First-principles data

DFT (PBEsol) gives Al2GaInP2Sb2 (P2) (+1.2% (001) biaxial strain) a lowest optical-branch frequency at the BZ center (negative for an imaginary mode) of 52.98 cm^-1.
MACE-MPA-0 (machine-learned potential) predicts that Na2CuAsTe4 (I-42m) has a lowest optical-branch frequency at the BZ center (negative for an imaginary mode) of 40.30 cm^-1.
DFT (PBEsol) gives Cd3HgTe6Zn2 (Cm) a lowest optical-branch frequency at the BZ center (negative for an imaginary mode) of 24.04 cm^-1.
SevenNet-l3i5 (machine-learned potential) predicts that AlAsInP (R3m) has a lowest optical-branch frequency at the BZ center (negative for an imaginary mode) of 55.72 cm^-1.
DFT (PBEsol) predicts that Br5Cs3Li2 (Imm2) has a lowest optical-branch frequency at the BZ center (negative for an imaginary mode) of 30.61 cm^-1, a relative permittivity εr (electronic contribution, averaged over directions) of 3.100 and an orientationally averaged refractive index in the long-wavelength limit of 1.761.
DFT (PBEsol) predicts that Pt8Ta (I4/mmm) (uniaxial strain ε = +1.6% along [100]) has a lowest optical-branch frequency at the BZ center (negative for an imaginary mode) of 84.41 cm^-1.
hybrid DFT (HSE06) predicts that Al2InGa (P4/mmm) has a lowest optical-branch frequency at the BZ center (negative for an imaginary mode) of 41.77 cm^-1.
MACE-MPA-0 (machine-learned potential) gives Sc3Zr (Pm-3m) a lowest optical-branch frequency at the BZ center (negative for an imaginary mode) of 119.9 cm^-1.
DFT (PBEsol) gives Cd6Te5Se (Cm) (+1.5% biaxial strain in the (010) plane) a lowest optical-branch frequency at the BZ center (negative for an imaginary mode) of 26.58 cm^-1.
DFT (r2SCAN) predicts that MoPt2 (Immm) (-1.5% uniaxial strain along [100], other dimensions held) has a lowest optical-branch frequency at the BZ center (negative for an imaginary mode) of 111.3 cm^-1.
rVV10 gives MoS4Se2V2 (P-3m1) a lowest optical-branch frequency at the BZ center (negative for an imaginary mode) of 24.93 cm^-1.
DFT (PBEsol) gives Ba2CuIr (R3m) ((0001) in-plane biaxial strain of +1.5%, no out-of-plane cell relaxation) a lowest optical-branch frequency at the BZ center (negative for an imaginary mode) of 57.19 cm^-1.
non-SCC DFTB (tight binding) gives 4H-silicon carbide (shear strain of +4.5% between the [0001] and [1-100] directions) a lowest optical-branch frequency at the BZ center (negative for an imaginary mode) of 200.4 cm^-1.
DFT (r2SCAN) predicts that ZnZr5 (P4/mmm) has a lowest optical-branch frequency at the BZ center (negative for an imaginary mode) of 72.50 cm^-1.
PET-MAD-S 1.6+D3(BJ) (machine-learned potential) gives Ca2In2S5 (P-3m1) (+1.6% biaxial strain in the (0001) plane) a lowest optical-branch frequency at the BZ center (negative for an imaginary mode) of 32.85 cm^-1.
DFT (r2SCAN) gives Ag2ZnGeSeTe3 (Cm) (on the lattice of Ag2CdGeSeTe3) a lowest optical-branch frequency at the BZ center (negative for an imaginary mode) of 37.14 cm^-1.